With DFT (r2SCAN), we obtain for Sn4GeSi3 (space group R3m, No. 160) a mean atomic volume of 28 Å³ per atom. Calculations on cadmium mercury tin sulfide (Cd2HgSnS4) (space group Pmm2, No. 25) with r2SCAN+SOC yield a mean atomic volume of 27 Å³ per atom.